When the reaction Zn-O + H2O → Zn-OH + H-O of one molecule with one Zn-O bond in non-crystalline InGaZnO4 (one site picked for a low TS, d(Zn–O) = 2.05 Å, CN(attacked Zn) = 4 O, CN(leaving O) = 2 Ga + 2 Zn, angles to the bond at O = 99°, 113°, 126°) is calculated with r²SCAN+rVV10 (remark: a learned potential made the glass; other bonds change too; rough, as the saddle's unstable mode wasn't resolved), the ZPE of the transition state minus that of the free gas and the empty glass is 0.06 eV.